Computed values

crystal, space group, theory, result, expt.
CaFe2O4-type BaLa2O4, -, r2SCAN+rVV10, density 6.45 g/cm³; energy above competing phases -12 meV/atom; cohesive energy 6.65 eV/atom, -
Pb3(BO3)2, #12, r2SCAN+rVV10, density 7.55 g/cm³; energy above competing phases 27 meV/atom; cohesive energy 5.46 eV/atom, -
monoclinic BaBiO3, C2/m, DFT (r2SCAN), density 7.90 g/cm³; energy above competing phases -21 meV/atom; cohesive energy 4.56 eV/atom, BaBiO3 (orthorhombic): density 7.88 g/cm³
Al7Si16AsO48, #1, r2SCAN+rVV10, density 2.89 g/cm³; energy above competing phases 86 meV/atom; cohesive energy 6.22 eV/atom, -
ScNiSi, #62, DFT (r2SCAN), density 4.95 g/cm³; energy above competing phases -45 meV/atom; cohesive energy 5.36 eV/atom; states at Fermi level 0.43 per eV per atom, -
ScAuIn, #189, DFT (r2SCAN), density 9.68 g/cm³; energy above competing phases 5 meV/atom; cohesive energy 4.03 eV/atom; states at Fermi level 0.22 per eV per atom, -
Ba3Ta4O12F2, #166, DFT (r2SCAN), density 7.36 g/cm³; energy above competing phases 68 meV/atom; cohesive energy 6.86 eV/atom, -
AgPS, #82, r2SCAN+rVV10, density 4.13 g/cm³; energy above competing phases 78 meV/atom; cohesive energy 3.37 eV/atom, -
VFe3Al2, Cmmm, DFT (r2SCAN), density 6.30 g/cm³; energy above competing phases 61 meV/atom; cohesive energy 4.51 eV/atom; states at Fermi level 0.62 per eV per atom, -
ScRuSn, #189, DFT (r2SCAN), density 7.90 g/cm³; energy above competing phases 89 meV/atom; cohesive energy 5.07 eV/atom; states at Fermi level 0.56 per eV per atom, -
CrFe3B2, Fmm2, DFT (r2SCAN), density 7.27 g/cm³; energy above competing phases 95 meV/atom; cohesive energy 5.15 eV/atom; states at Fermi level 0.56 per eV per atom, -
spinel ZnSc2Se4, -, DFT (r2SCAN), density 4.70 g/cm³; energy above competing phases 14 meV/atom; cohesive energy 4.44 eV/atom, -